| Compound | Space group | Functional | Remark | Result | experimental value |
|---|---|---|---|---|---|
| La₃PtIn₅ | P6̄2m | r²SCAN | - | ρ 8.13 g/cm3; signed distance to the hull of all other phases (positive above) 7 meV atom⁻¹; cohesive energy per atom 4.08 eV per atom; density of states at the Fermi level 0.31 per eV per atom | - |
| KSbS₂ | P2₁/c | r²SCAN+rVV10 | - | ρ 3.14 g/cm3; cohesive energy per atom 3.31 eV per atom | KSbS2 (C2/c): density 3.19 g/cm³ (direct density measurement) |
| lithium tetrasilicate (Li₂Si₄O₉) | P4₂ | r²SCAN+rVV10 | - | average volume per atom 12.4 Å³ per atom | - |
| CaPb₂O₃ | Immm | r²SCAN | without LO-TO splitting | top zone-centre optical mode 341 cm⁻¹ | - |